Crystal  Space group  Case  Functional  Result
rhombohedral La₂BiS  R-3m  -  r²SCAN  unit-cell edge length a 4.443 Å; c-axis lattice parameter 21.72 Å
orthorhombic BeZn₃O₄  Pmn2₁  indium substitutional on zinc (InZn) (site 1 of 2), 1/12 substitution  r²SCAN  unit-cell edge length a 6.231 Å; cell length b 5.389 Å; c-axis lattice parameter 5.054 Å; mean distance between the dopant and its 4 nearest neighbours 2.121 Å; volume change per atom 2.729 %